{"formula": "*C₂H₄ → *CH₂CH + *H on t-MoSi₂(112) (tetragonal phase, Si-terminated)", "xc": "harmonic transition-state theory on rev-vdW-DF2", "remark": "this method missed its lab check on barriers; the surface itself rearranges", "log10 k_f(200 °C) in s⁻¹": 1.7, "log10 k_f(300 °C) in s⁻¹": 3.7, "log10 k_f(400 °C) in s⁻¹": 5.0, "log10(k_rev/s⁻¹) at 300 °C, per site at unit coverages": 3.2, "log10 of the reaction probability per incident gas molecule at 300 °C": -2.4}
{"formula": "amorphous In-Ga-O with In:Ga = 1:1", "case": "O atom (bonded to 2 In and 1 Ga; to 2 In and 2 Ga without the defect; 1.57 Å from the defect) at an O vacancy holding two H (charge +2; as one H on metal and a hydroxyl; the missing O was bonded to 1 In and 2 Ga; nearest metals In at 2.0 Å, Ga at 2.2 Å, Ga at 2.2 Å, Ga at 3.2 Å and In at 3.3 Å)", "xc": "DFT-r2SCAN", "remark": "not checked against measurements; a learned potential made the glass; the structure isn't a minimum in HSE06; without the cell's charged background, about 0.2 eV higher per unit of positive charge; with the core hole its sign may differ", "initial-state O 1s binding energy relative to the average for oxygen in the defect-free film [eV]": 0.04, "O 1s BE shift (initial state only, same atom, defective minus pristine) [eV]": -0.04}
{"formula": "hydrogen interstitial in low-density a-InGaZnO₄ with a density of 5.24 g cm⁻³", "case": "-1 charge state, OH with O bonded to Zn×2 (2.01/2.06 Å) and In (2.45 Å), d(H···O) = 1.92 Å to the next O", "xc": "DFT-r2SCAN", "remark": "a learned potential made the glass; this method's wavenumbers just missed their lab check", "ν_O-H (harmonic) [cm^-1]": 3508, "O–H bond length [Å]": 0.975, "net Bader charge of H [e]": 0.58}
{"formula": "amorphous Ga-Zn-O with Ga:Zn = 5:1", "case": "Ga atom (bonded to 5 O; 3.85 Å from the defect) at interstitial H (charge +1; as a hydroxyl; nearest metals Ga at 2.4 Å, Ga at 2.6 Å, Ga at 2.6 Å, Ga at 2.8 Å and Ga at 3.4 Å)", "xc": "LAK on r²SCAN geometries", "remark": "such values missed their lab check; a learned potential made the glass; includes a lasting rearrangement of the glass", "C_Q (e²qQ/h) of ⁷¹Ga [MHz]": 26.1}
{"formula": "amorphous Al2O3 on amorphous InGa3Zn2O8", "case": "O atom (bonded to 3 Al at 1.77 to 1.87 Å; 2.4 Å from the defect's centre; 5.3 Å into the amorphous Al2O3 from the interface) at an O vacancy (charge 0; 5.2 Å into the amorphous Al2O3 from the interface) in a stack", "xc": "DFT-HSE06", "remark": "one small model of the interface", "IAO partial charge on O in the ground state [e]": -0.88}
{"formula": "diamond cubic Si", "sg": "Fd-3m", "case": "interstitial As, net spin 0 μB at charge +1 and 1 μB at charge 0", "xc": "DFT-HSE06", "remark": "one vibration describes it poorly; such values missed their lab check", "HR factor, q = +1, starting at the q = 0 geometry": 22, "effective phonon frequency ħΩ for charge state +1 in the +1/0 configuration coordinate diagram [meV]": 14, "HR factor, q = 0, starting at the q = +1 geometry": 24, "effective phonon frequency ħΩ for charge state 0 in the +1/0 configuration coordinate diagram [meV]": 13, "emission FWHM at 0 K for electron capture in charge state +1 [eV]": 0.07, "spectral width of the emission at T = 0 K (h⁺ capture, initial q = 0) [eV]": 0.07}
{"formula": "a-InGaZnO (In:Ga:Zn = 2:1:2)", "case": "O atom (bonded to 2 In and 2 Ga; to 1 In, 2 Ga and 1 Zn without the defect; 3.84 Å from the defect) at interstitial H (charge -1; as a hydroxyl; nearest metals Ga at 2.3 Å, In at 2.4 Å, In at 2.6 Å, Zn at 2.7 Å and In at 2.9 Å)", "xc": "LAK on r²SCAN geometries", "remark": "such values missed their lab check; a learned potential made the glass; metals trap two of the electrons, and in HSE06 such forms are almost never as stable as charge +1", "C_Q(¹⁷O) [MHz]": -3.02}
{"formula": "gas-phase dissociative electron attachment e⁻ + PMe2(OtBu) → PMe(OtBu) + CH3⁻", "xc": "r²SCAN-D4//ωB97X-D3(BJ)", "remark": "not checked against measurements", "thermochemical threshold at 0 K [eV]": 2.88}
{"formula": "gas-phase reaction Al(CH3CH(CH3)O)(CH3)2 + cyclo[CH2SiH2CH2SiH2] → Al(CH2SiH2CH2SiH2OCH(CH3)2)(CH3)2", "case": "second reactant: a molecular model of a carbosilane ring of two Si; surface modeled: a low-k organosilicate", "xc": "PBE0-D3(BJ)//ωB97X-D3(BJ)", "remark": "not checked against measurements; another of the model's groups binds in the highest saddle, which may lie too low", "activation enthalpy at 298 K relative to the separated reactants on the singlet surface [kJ mol⁻¹]": -14.2}
{"formula": "cyclo[CH2CHCHCHCHCH] adsorbed on Mo/N-terminated β-Mo2N(001)", "xc": "RPBE//rev-vdW-DF2", "remark": "the same calculation in rev-vdW-DF2 missed its lab check", "reaction energy of formation from gaseous CH₄ and gaseous H₂ [eV]": 6.43}
{"formula": "monoclinic hafnium dioxide", "case": "vacancy-Ti pair (V_O–Ti_Hf), charge -1, spin 1/2, on the O site with 3 Hf at a mean 2.08 Å, about C1 symmetry, nucleus: O with 2 Hf at 2.02 to 2.09 Å and 1 Ti at 2.04 Å, 2.04 Å from the atom with the most spin", "xc": "DFT-HSE06", "¹⁷O Fermi contact term [MHz]": 6.29, "¹⁷O anisotropic HFCC A_aniso (A∥ = A_iso + 2A_aniso) [MHz]": -1.50, "spin density integrated over the atom's Voronoi cell [electrons]": 0.013, "s-orbital spin population in the atom's PAW sphere [electrons]": -0.001, "local p-channel spin population (PAW-sphere projection) [electrons]": -0.004}
{"formula": "aqueous [MoF(OH)₂(H₂O)₃] complex", "case": "quartet state, octahedral geometry", "xc": "ωB97M-V/SMD//B3LYP-D4 with no outer waters", "Wiberg index for the molybdenum–fluorine bond": 0.50, "lowest Mo–OH Wiberg bond index": 0.60, "maximum molybdenum–hydroxide bond order (Wiberg)": 0.61, "smallest Mo–O(water) Wiberg bond index (WBI)": 0.24, "maximum Mo–OH₂ Wiberg bond index": 0.28}